Computed values

The reaction Ge-H* + SiH(NMe2)3 → Ge-SiH(NMe2)2* + HNMe2 (ligand exchange on a hydrogen-ended surface) on Ge(100)-(2×1) with H-Ge-Ge-H surface dimers (1.28 nm² slab cell) was studied in r2SCAN+rVV10 (remark: not checked against measurements; includes a rearrangement after desorption), where its overall activation energy, largest rise from any state to a later one, with desorption included equals 0.76 eV.

Within rev-vdW-DF2, the band of the O-H stretch of weakly hydrogen-bonded OH bonded to Si (the higher in wavenumber of 2 such; one mode per cell) at the reacting site before the step Ga-O-H* + HfCl4 → Ga-O-HfCl3* + HCl (earlier: GaMe3 binds at O-H and loses Me as CH4, then H2O replaces the grafted group's Me with OH, releasing CH4 (twice)) on (101)-oriented alpha-cristobalite SiO2 with 4.9 Q3 Si-OH surface sites per nm² (lateral cell size 1.6 nm²) (remark: such values missed their lab check in r2SCAN+rVV10) is found to have a harmonic vibrational frequency of 3621 cm^-1.